First-principles data

LaRhPdSb2 (space group P4/nmm) / DFT (r2SCAN) / elastic stiffness constant C44 17.1 GPa